1. HfZr2SnO8 (P-42m): TM mixing energy relative to Zr$_{3}$SnO$_{8}$ and Hf$_{3}$SnO$_{8}$ in the P-43m structure 0.611 meV atom⁻¹